Calculated properties

Within RPBE, SnCd₃Ag₄ (Pmma, orthorhombic) (compare: mixture) is found to have a volume in RPBE of 21.13 Å³ per atom and a formation energy in RPBE of -0.017 eV per atom.